DFT results

[rev-vdW-DF2] C2H6 adsorbed on Si-terminated PtSi(011) (axes b < a < c) (remark: this method missed its lab check on binding energies): harmonic free energy of adsorption at 10 Pa and 200 °C = 0.71 eV, harmonic free energy of adsorption at 10 Pa and 300 °C = 0.89 eV, harmonic free energy of adsorption at 10 Pa and 400 °C = 1.07 eV
[RPBE//r2SCAN+rVV10] α-quartz SiO2(0001) slab at a geminal hydroxyl coverage of 9.7 OH/nm², etch step (*O)SiF3 + H2(g) → *OH + SiHF3(g) (H2 breaking the last Si-O back bond; once the site has reacted with 1 HF), simulation box with 1.44 nm² in-plane area (remark: not checked against measurements): adsorption energy of the pre-reaction complex (negative if exothermic) = 0.02 eV, reaction energy from separated reactants to separated products = 0.02 eV, energy of the adsorbed products relative to the separated reactants = 0.33 eV, E_des of the gaseous product = -0.31 eV
[PW6B95-D3(BJ)//ωB97X-D3(BJ)] product adduct in the gas-phase ligand-exchange reaction of BBr3 with Al(CH3)3 to give BBr2CH3 and Al(CH3)2Br, singlet state (remark: not checked against measurements): ΔH_298 with respect to the isolated reactants = -168.8 kJ/mol
[transition-state theory on optB88-vdW//r2SCAN+rVV10] bare (0001) face of ruthenium, (cyclopentadienyl)tris(dimethylamido)hafnium adsorbed on a full inhibitor layer of N,N-dimethylaniline (bound by PhNMe2 → C8H10N* + ½ H2; 1.9 per nm²), less one molecule per cell,, lateral cell area 1.57 nm², under 10 Pa of gas (remark: not checked against measurements; with estimated vibrations): log10 θeq of the intact molecule at 250 °C, neglecting reactions = -2.4
[scalar-relativistic ωB97M-V] an isolated pair of neutral S and Mn atoms, lowest electronic state found, relative to the separate atoms (remark: not checked against measurements): pair potential V(r) at r = 0.5 Å = 814.2 eV, pair potential V(r) at r = 0.6 Å = 475.8 eV, pair potential V(r) at r = 0.7 Å = 285.5 eV, pair potential V(r) at r = 0.8 Å = 166.7 eV, pair potential V(r) at r = 0.9 Å = 99.17 eV, pair potential V(r) at r = 1 Å = 61.37 eV
[BEEF-vdW on rescaled rev-vdW-DF2 geometries] Al in place of one Si atom 1.4 Å below the Si-terminated MnP-type RhSi(011) surface, axes b < a < c (remark: the same calculation in rev-vdW-DF2 missed its lab check on pure metals): energy to replace one silicon atom with aluminum using the elemental solids as reservoirs = 0.33 eV, E_seg (vs. equivalent site 4.2 Å deep, negative when this site is preferred) = 0.13 eV
[ωB97X-D3(BJ)] gas-phase ligand exchange Al(CH3CH(CH3)O)(CH3)2 + SiH2Cl2 → Al(CH3CH(CH3)O)(CH3)Cl + SiH2ClCH3: r(Al–Cl) for the bond formed in the first product = 2.11 Å, MBO(Al–Cl) for the new bond in the first product = 1.14, Hirshfeld charge q(Al) in the first product = 0.60 e, r(Si–C) for the bond formed in the second product = 1.86 Å, Mayer bond order (MBO) of the newly formed Si–C bond in the second product = 1.13, Hirshfeld (stockholder) charge on the second product's Si atom = 0.35 e
[r2SCAN+rVV10] ZnF2(110) surface with one added formula unit of ZnF2, added Zn atom (originally bonded to 5 F), periodic surface cell, 1.65 nm² in area: Bader net atomic charge (NAC) of Zn = 1.50 e, shortest surface bond of the Zn atom = 1.90 Å
[DFT (r2SCAN)] baddeleyite-type HfO2, vanadium substitutional on Hf, spin state with total moment 1 μB for defect charge 0 and 2 μB for defect charge -1 (remark: the host also self-traps holes; from an extrapolated curve; such barriers missed their lab check, and real ones can be far lower): classical barrier for hole capture at charge state -1 (configuration-coordinate diagram) = 0.39 eV
[DFT (PBEsol)] diffusion of the pair of substitutional S and a vacancy on Al sites along the Σ5 (310)[001] symmetric tilt grain boundary in L12 Al3Sc (remark: not checked against measurements): migration barrier along [001] = 1.38 eV, migration barrier along [1-30] = 2.24 eV, migration barrier along the easiest direction, referenced to bulk = 0.03 eV, migration barrier in the easiest direction minus the bulk's, plus the segregation energy = -2.31 eV
[HSE06 on r2SCAN geometries] amorphous Ga-Zn oxide (Ga:Zn = 1:1), O atom (bonded to 1 Ga and 3 Zn; 3.73 Å from the defect) at interstitial H (charge -1; as H on metal; nearest metals Zn at 1.7 Å, Zn at 1.8 Å, Ga at 2.5 Å, Zn at 3.1 Å and Ga at 3.3 Å) (remark: such values missed their lab check; a learned potential made the glass; usually not the lowest form at this charge): ¹⁷O quadrupolar coupling constant C_Q = 2.84 MHz
[rev-vdW-DF2] surface step Nb(CH3)(ads) → Nb(ads) + CH3(ads) on NbSi2(10-12) with Si termination (remark: this method missed its lab check; the saddle has no imaginary mode on a rigid slab; an earlier saddle may be higher; the saddle is mainly another motion than the bond's breaking): activation barrier relative to the adsorbed reactant = 0.56 eV